HSE06-D3(BJ)//r2SCAN+rVV10 with a ωB97M-V cluster correction gives the reaction B(CH3)3(g) → B(CH3)2* + CH3* (dissociative adsorption) at the two atoms of one dimer (bare Si and bare Si) on otherwise hydrogen-covered, 2×1-reconstructed (001) surface of silicon (2.36 nm² supercell) (remark: r2SCAN+rVV10 missed its lab check on barriers) an activation barrier (from the adsorbed state) of 0.01 eV, a transition-state energy (relative to the separated reactants) of -0.37 eV, a reverse barrier of 1.90 eV and an overall barrier (largest rise from any state to a later one) of 0.01 eV. HSE06-D3(BJ)//r2SCAN+rVV10 predicts that the etch step (*O)2SiF2 + CHF3(g) → (*O)SiF3 + *OCHF2 (CHF3 breaking the Si-O back bond) on amorphous SiO2 with a surface F coverage of 4.1 nm⁻² (Si site with initial bond lengths Si-F 1.56, 1.58 Å and Si-O 1.60, 1.61 Å, breaking the 1.61 Å bond, 1.45 nm² cell) (remark: r2SCAN+rVV10 missed its lab check on barriers; one patch of a glass that a learned potential made; one site of one small amorphous model; the surface is metastable, as it has a lower form) has an activation barrier (from the adsorbed state) of 2.78 eV, a transition-state energy (relative to the separated reactants) of 2.50 eV, a reverse barrier of 2.55 eV and an overall barrier (largest rise from any state to a later one) of 2.78 eV.